At the r2SCAN molecular dynamics level, the recoil ejection of H from the surface of p(2×2)-reconstructed Si(100) slab (initially adsorbate-free, tilted dimers) with H added at a surface density of 13.5 nm⁻² (1.18 nm² slab at 0 K, outermost H with 1 bond to substrate Si, launched at 4.337 eV along the outward normal, single run) shows a greatest force pulling the H back of 2.79 eV/Å, a rise of the H at the greatest force of 0.89 Å, an angle of its flight from the normal (as the H comes clear) of 45 degrees, a kinetic energy of its lateral motion (as the H comes clear) of 0.24 eV, a kinetic energy of the slab (as the H comes clear) of 0.05 eV and a largest displacement in the slab (as the H comes clear) of 0.09 Å.